Simulation summary

We ran r²SCAN on Mo-doped MgZnO2 (Pmc2₁), 6.25% Mo_Mg, 1.3×10²¹ cm⁻³ (ordered alloy, periodic array of neutral dopants, at the undoped r2SCAN lattice, site symmetry 1, no spin-orbit coupling) (remark: not checked against measurements; another form is close in energy, and other methods may prefer it) and found that its mag. moment/dopant is 3.02 μB, its spin magnetic moment at the Mo site is 2.35 μB and its magnetic moment μ_NN on the neighbors of Mo is 0.23 μB.

When S on the Co site at the Σ11 (113)[1-10] symmetric tilt grain boundary in fluorite CoSi2 (one solute atom per 0.94 nm²) is calculated with GGA-PBEsol (remark: not checked against measurements; the solute relaxes over 1 Å off that site), the E_seg at the most stable segregation site, relative to a substitutional site in bulk CoSi2 (negative if bound) is -0.64 eV.

We ran GGA-PBEsol on the vacancy–fluorine complex (V_O–F_O) in rhombohedral perovskite LaAlO3 (in the lowest form on its migration path) (remark: rough, as the host's stress is far from linear; the pair may not be bound; a rival form or path lies close; not checked against measurements) and found that its algebraically smallest eigenvalue of P_ij, the elastic dipole tensor, in the +3 charge state with E_F at the valence-band edge (positive if the crystal expands) is -0.4 eV, its intermediate principal value of the force dipole tensor (elastic dipole, positive for dilation of the crystal) in the +3 charge state, E_F at the valence band top is 2.5 eV and its largest elastic dipole eigenvalue at charge +3, Fermi energy at the valence-band maximum (positive if the lattice expands) is 5.5 eV.

When gaseous SbCl2(NEt2) (name: dichloro(diethylamido)antimony) is calculated with CCSD(T)//ωB97X-D3(BJ) (remark: not checked against measurements; the ion is at best metastable), the adiabatic ionization energy is 8.05 eV.

When Te-doped AlAs (F-43m, 3.4×10²⁰ cm⁻³, 1.56% of As sites substituted) (periodic array of neutral dopants, at the undoped r2SCAN lattice, no spin-orbit coupling) is calculated with LAK on r2SCAN geometries (remark: the same calculation in HSE06 missed its lab check), the rigid-band conductivity effective mass of the pure host at the same free-electron density is 0.404 m_0 and the ħω_p (unscreened, undoped host in the RBA, equal electron density) is 1.08 eV.

When one Pb atom on free-standing monolayer h-BN with a four-atom hole (one N and its three neighbours) whose 6 rim atoms are replaced by O is calculated with RPBE on r2SCAN+rVV10 geometries (remark: not checked against measurements; assumes that the spin changes freely), the trans-sheet penetration energy barrier measured from the as-landed position is 1.60 eV.

We ran PBEsol ΔSCF on r2SCAN+rVV10 geometries on a C atom (in C6H18N3V; bonded to 3 H and N; one of 6 alike) of the adsorbed product of the step Si-H* + V(NMe2)4 → Si-V(NMe2)3* + HNMe2 on Si(100)-(2×1) with the dangling bond of every dimer atom saturated by one H (coverage 0.85 per nm²) (remark: its lab check passed, but had no case like this; the product may have lower forms) and found that its BE(C 1s) relative to E_vac of the surface prior to adsorption (single-line experimental calibration) is 290.57 eV.

We ran r2SCAN+rVV10//rev-vdW-DF2 on the formation of 2 NH2* from N2H4* on Ir(211) at a precoverage of 9.1 NH nm⁻² (1.09 nm² cell) (remark: the same calculation in rev-vdW-DF2 missed its lab check on clean surfaces' barriers; the barrier may be too high, as the path starts above the reactants' lowest state; the saddle has no imaginary mode on a rigid slab; the layer rearranges into a higher form than its reference, and a lower one may exist; the barrier may be too low, as DFT didn't follow the whole path; any barrier to entering the layer is left out) and found that its TS energy vs. gas-phase reactant is -0.35 eV.

When the reaction Ni(PF3)4* → Ni(PF3)3* + PF3* on Ni/Si-terminated NiSi(111) precovered with 2.6 Si per nm² (1.54 nm² cell) is calculated with rev-vdW-DF2 (remark: this method missed its lab check on clean surfaces' barriers; the clean surface was searched harder than the layer; it binds differently on the clean surface), the TS energy shift, covered minus clean surface, gas-referenced is 0.05 eV.

We ran rev-vdW-DF2 on the reaction Ni(Cp)* + H* → Ni* + CpH* on Al-terminated Ni2Al3(10-11) (remark: this method puts whole depositions too far uphill) and found that its reaction energy at infinite separation of the adsorbed species is 0.84 eV.

When the reaction Mo((CH3)3CN)2Cl2* → Mo((CH3)3CN)2Cl* + Cl* on Mo(110) precovered with 5.7 CH3 per nm² (1.75 nm² cell) is calculated with harmonic transition-state theory on r2SCAN+rVV10//rev-vdW-DF2 (remark: the same calculation in rev-vdW-DF2 missed its lab check on clean surfaces' barriers; the saddle has no imaginary mode on a rigid slab; may be too fast, as any rise to the separated fragments isn't counted), the decadic logarithm of the reactive sticking coefficient at 300 °C in the absence of blocking by the layer is 0.0.

When gaseous MoCl2F2 is calculated with PBE0-D3(BJ)//ωB97X-D3(BJ) (remark: the singlet is spin-contaminated, so the true gap may be twice this), the ΔE(triplet → singlet) is 36.7 kJ/mol.

We ran r2SCAN+rVV10 on an isolated Ne atom on unsupported monolayer MoSe2 (1H phase) with one upper-surface Se vacancy (at the transition state for passing through) (remark: bonds of the sheet break open; new bonds form within the sheet) and found that its guest height above the sheet's central plane is -1.25 Å, its lateral separation from the defect centre is 1.46 Å, its Bader effective charge of Ne is -0.09 e, its distance from the guest Ne to the nearest Mo atom in the sheet is 2.51 Å, its distance from the guest Ne to the nearest Se atom in the sheet is 2.44 Å and its rim widening, average in-plane displacement of the nearest Mo atoms away from the permeant is 1.61 Å.

We ran r²SCAN on Zn replacing Ga at a mixed edge–screw threading dislocation with an a+c Burgers vector in GaN (#186) (Burgers vector 1/3⟨11-23⟩, line along [0001], glide plane (1-100), lowest core structure found, one defect per 10.4 Å of line) (remark: this method missed its lab check in Si; may not be converged with the cell's size) and found that its binding energy to the dislocation in charge state -1 (positive = attractive) is 0.79 eV, its binding energy to the dislocation in charge state +1 (positive = attractive) is 2.03 eV and its binding energy to the dislocation in charge state 0 (positive = attractive) is 1.55 eV.

When gaseous PH(NHMe)2 (name: bis(methylamino)phosphine) is calculated with G0W0@ωB97X-D3(BJ)//ωB97X-D3(BJ), the electron binding energy of occupied level 1, numbered downward from the highest with degenerate levels taken together is 8.9 eV, the electron binding energy of occupied level 2, numbered downward from the highest with degenerate levels taken together is 9.2 eV, the electron binding energy of occupied level 3, numbered downward from the highest with degenerate levels taken together is 10.0 eV, the electron binding energy of occupied level 4, numbered downward from the highest with degenerate levels taken together is 13.1 eV, the electron binding energy of occupied level 5, numbered downward from the highest with degenerate levels taken together is 13.2 eV and the electron binding energy of occupied level 6, numbered downward from the highest with degenerate levels taken together is 14.3 eV.

We ran r2SCAN+rVV10 on a C atom (in C3H9O5Si; bonded to 3 H and O; one of 3 alike) of the adsorbed product of the step O-SiMe(OMe)2* + O3 → O-Si(OMe)2(OOOMe)* (earlier: SiMe(OMe)3 binds at O-H and loses OMe as MeOH) on hydroxylated α-cristobalite SiO2(101) (single silanols, 4.9 OH/nm²) (coverage 0.61 per nm²) (remark: the product may have lower forms) and found that its d_C-H is 1.09 Å, its d_C-O is 1.44 Å and its height above the topmost non-hydrogen atom of the adsorbate-free surface is 2.3 Å.

We ran DFT-LDA on m-phase Hf0.5Zr0.5O2 (P21/c) containing barium at 3.12% and tantalum at 6.25% of all cations (stress-free, one quasi-random Zr15Hf14Ta2BaO64 cell) (remark: not checked against measurements) and found that its shortest pseudocubic lattice parameter is 5.078 Å, its intermediate-length cell edge in the pseudocubic setting is 5.178 Å and its pseudocubic long-axis length is 5.224 Å.

We ran PBEsol ΔSCF on r2SCAN+rVV10 geometries on a C atom (in C2H5; bonded to 2 H and C, and to Ti of the surface) of the adsorbed product of the step ZnEt2 → ZnEt* + Et* on TiO2(110) (rutile, clean surface) (coverage 0.87 per nm²) (remark: not checked against measurements; the product may have lower forms) and found that its carbon 1s binding-energy shift relative to gas-phase Zn(C2H5)2 C bonded to 3 H and C is -1.67 eV.

We ran ωB97M-V/C-PCM//B3LYP-D4 on the scission by HF(aq) with HCl(aq) of the Si–N bond in the SiH(OH)2-NHSiH3 cluster model of SiN_x (3 further explicit waters, etchant at 1 mol/L, its parts already together, associative path) (remark: this method missed its lab check; ωB97M-V's Si-N barriers are far below those from measured etch rates) and found that its activation free energy at 25 °C (largest rise from the reactants or any earlier minimum) is 18.3 kJ/mol and its log10 k (Eyring, per bond, k in s⁻¹, 25 °C, 1 M preassociated etchant) is 9.6.

We ran r²SCAN on an O atom (bonded to 1 Ga and 2 Zn; 3.59 Å from the defect) at an O vacancy (charge +2; the missing O was bonded to 4 Zn; nearest metals Zn at 2.5 Å, Zn at 2.6 Å, Zn at 2.6 Å, Zn at 2.9 Å and Zn at 3.0 Å) in amorphous In-Ga-Zn oxide (In:Ga:Zn = 5:1:6) (remark: not checked against measurements; a learned potential made the glass; without the cell's charged background, about 0.2 eV higher per unit of positive charge; with the core hole its sign may differ) and found that its initial-state ΔBE(O 1s) vs. the O mean in the defect-free film is 0.33 eV and its initial-state O 1s core-level binding energy shift relative to the same atom in the defect-free structure is 0.32 eV.

When S diffusion along the coincidence interface of Cu(111) with N-terminated wurtzite AlN(000-1) (matched at 13:9 surface cells, rotated by 13.9°, AlN strained by -2.2% and -2.2%) is calculated with GGA-PBEsol (remark: the same calculation in r2SCAN missed its lab check; an idealized interface; the cell's two interfaces act on each other across the thin layer), the E_a along [-101], with any defect formation energy included is 0.54 eV, the E_a along [1-21], with any defect formation energy included is 0.54 eV, the minimum activation energy over directions, referenced to bulk diffusion is -1.08 eV and the minimum Q_gb plus segregation energy, relative to lattice diffusion is -1.76 eV.

We ran r²SCAN on an O atom (bonded to 3 In and 1 Ga; 3.38 Å from the defect) at an O vacancy with one H 2.4 Å away (charge -1; as H on metal; the missing O was bonded to 1 In and 2 Ga; the metals nearest to the vacant site are Ga at 1.3 Å, In at 1.9 Å, Ga at 2.2 Å, Ga at 3.6 Å and In at 3.6 Å) in amorphous indium-gallium oxide (1:1 In:Ga) (remark: such values missed their lab check; a learned potential made the glass; metals trap two of the electrons, and in HSE06 such forms are almost never as stable as charge +1) and found that its ¹⁷O quadrupolar coupling constant C_Q is 1.26 MHz and its η_Q is 0.68.

When La-doped, O-deficient tetragonal Hf0.25Zr0.75O2 (P42/nmc) with La on 12.5% of cation sites and compensating vacancies on 3.12% of O sites (stress-free, one quasi-random Zr21Hf7La4O62 cell) is calculated with r²SCAN (remark: the same calculation in r2SCAN+rVV10 missed its lab check; the tetragonal cell is distorted, and is tetragonal only on average), the mean static dielectric constant at fixed strain is 35.7, the lowest principal static dielectric constant at constant strain is 29.9, the intermediate principal value of the clamped static dielectric tensor is 34.7 and the largest principal static dielectric constant at fixed strain is 42.4.

When an O atom (neighbours Zn at 1.89 Å (which has 3 O), Zn at 1.91 Å (3 O), Zn at 1.95 Å (4 O), Zn at 2.13 Å (4 O); 2.73 Å from the defect) at an O vacancy (charge +2; the missing O was bonded to 1 Ga and 2 Zn; nearest metals Ga at 2.3 Å, Zn at 2.4 Å, Zn at 2.9 Å, Ga at 2.9 Å and Ga at 3.1 Å) in amorphous gallium-zinc oxide (1:1 Ga:Zn) is calculated with r2SCAN ΔSCF (remark: not checked against measurements; a learned potential made the glass; without the cell's charged background, about 0.2 eV higher per unit of positive charge), the O 1s BE shift vs. mean O BE of the defect-free film is 0.10 eV.